Computed values

[DFT-PBEsol] 4H-SiC [P63mc, hexagonal], Hf dopant on a C site, 4H polytype, hexagonal (h) C site, charge +2, Hf relaxed off the site, like an interstitial beside a vacancy (remark: from a small supercell, whose images affect the defect strongly): Hf–C distance (3rd to 4th nearest C among the neighbors of Hf and of its initial site) = 2.44 Å, Hf–C stretching force constant for the 3rd to 4th nearest C among the neighbors of Hf and of its initial site = 3.0 eV/Å², Hf–Si distance (4th to 5th nearest Si among the neighbors of Hf and of its initial site) = 2.48 Å, Hf–Si stretching force constant for the 4th to 5th nearest Si among the neighbors of Hf and of its initial site = 10.2 eV/Å², 6th shortest Hf···Si contact distance among Si atoms adjacent to Hf or to its initial position = 3.14 Å, k_stretch(Hf–Si) for the 6th closest Si to Hf among those adjacent to it or to its initial site = -0.3 eV/Å²